Formula	System	Method	Remark	Result
CaTiO3 (perovskite)	P21/m phase under (001) epitaxial strain to match LaNiO3	HSE06 on r²SCAN+rVV10 geometries	not checked against measurements	calculated electronic band gap 3.97 eV
layered hexagonal (held flat) GaN with Er on 50% of the cation sites	stress-free, one quasi-random Ga24Er24N48 cell	r²SCAN+rVV10	the same calculation in HSE06 missed its lab check; 4f levels left out	calculated electronic band gap (counting any defect levels) 1.46 eV